DFT results

* InCdBa<sub>2</sub> in Fm-3m, using the Ba<sub>2</sub>ZnIn cell parameters: DFT (r2SCAN) lowest optical phonon at the zone centre (negative if imaginary) 53.65 cm⁻¹
* InB<sub>3</sub>As<sub>2</sub>Sb<sub>2</sub> in R3m: LAK computed band gap 0.00 eV
* AlInZn<sub>3</sub>Se<sub>6</sub> in R3: DFT (r2SCAN) static dielectric constant 9.5
* Cu<sub>2</sub>Ta in I4/mmm: DFT-PBEsol bulk modulus 184 GPa